Simulation summary

crystal, case, theory, remark, result
amorphous SiO2 with 4.1 OH per nm², "etch step (*O)3SiF + HCl(g) → (*O)2SiClF + *OH (HCl breaking the Si-O back bond), at a site where one Si atom starts bonded to F at 1.59, O at 1.60, O at 1.63, O at 1.63 Å, 1.45 nm² cell", transition-state theory on rev-vdW-DF2//r2SCAN+rVV10, "r2SCAN+rVV10 missed its lab check on barriers; one patch of a glass that a learned potential made; one site of one small amorphous model; the reference surface relaxed to a lower form; the surface is metastable, as it has a lower form", "log10 of the reaction rate per free site (s⁻¹) from the gas at 1 Torr and 25 °C -15.0; log10 of the reaction rate per free site (s⁻¹) from the gas at 1 Torr and 250 °C -7.5; log10 of the reaction rate per free site (s⁻¹) from the gas at 1 Torr and 600 °C -3.4; log10 k_ads→TS (s⁻¹) at 25 °C, adsorbed state as reactant -11.8; log10 k_ads→TS (s⁻¹) at 250 °C, adsorbed state as reactant -1.5; log10 k_ads→TS (s⁻¹) at 600 °C, adsorbed state as reactant 3.9"
silicon vacancy on the silicon-terminated (10-11) face of C40-type TaSi2, lowest-energy displacement pattern found for the top atoms in the termination's own unit cell, r²SCAN, not checked against measurements; its lowest form is 2 × Si vacancy plus Si adatom; a lower path may exist, "Vineyard pre-exponential factor of the jump rate across [010] 26 THz; TS imaginary frequency, magnitude, across [010] 3.1 THz"
low-density a-InGaZnO4 (ρ = 5.24 g/cm³), "O atom (bonded to 3 In and 1 Ga; 3.10 Å from the defect) at an O vacancy (charge +2; the missing O was bonded to 2 Ga and 1 Zn; nearest metals Zn at 2.3 Å, Ga at 2.5 Å, Ga at 2.7 Å, In at 3.3 Å and Ga at 3.8 Å)", r²SCAN, "not checked against measurements; a learned potential made the glass; includes a lasting rearrangement of the glass; without the cell's charged background, about 0.2 eV higher per unit of positive charge; with the core hole its sign may differ", O 1s XPS binding energy shift (initial-state approximation) referenced to the mean of all O sites in the defect-free film 0.08 eV; change in the atom's initial-state O 1s binding energy on introducing the defect 0.11 eV
amorphous HfO2 with 6.7 OH groups per square nanometer, "reaction O-H* + Ti(OiPr)4 → O-Ti(OiPr)3* + iPrOH (first ligand exchange), 1.19 nm² supercell", RPBE//r2SCAN+rVV10, not checked against measurements; one patch of a glass that a learned potential made, "adsorption energy of the reactant before it reacts (negative values mean binding) 0.74 eV; E_rxn (separated products vs. separated reactants) 0.28 eV; reaction energy from separated reactants to separated products, best site found 0.34 eV; reaction energy ΔE, separated reactants → adsorbed products (before desorption) 0.71 eV; desorption energy of the gas-phase product -0.43 eV"